Crystal  System  Method  Remark  Result
amorphous indium-zinc oxide (1:1 In:Zn)  Zn atom (bonded to 4 O; 3.13 Å from the defect) at an O vacancy holding one H (charge +1; as H on metal; the missing O was bonded to 4 In; nearest metals In at 2.1 Å, In at 2.2 Å, In at 2.8 Å, Zn at 3.2 Å and In at 3.2 Å)  DFT-r2SCAN  such values missed their lab check; a learned potential made the glass; includes a lasting rearrangement of the glass  ⁶⁷Zn quadrupole coupling constant (C_Q) 20.2 MHz; asymmetry parameter η of the electric field gradient tensor 0.60
freestanding HfO2 membrane with (110) faces and 8 cation layers, derived from the polar oIII polymorph (Pca2_1)  polar axis c, with 1 × (O replaced by 2 Cl) on each face per 36 Å² cell  r2SCAN+rVV10  the same calculation in HSE06 missed its lab check; the k-mesh can miss a band edge  ionisation energy from the bulk band edge (mean of both faces) 8.89 eV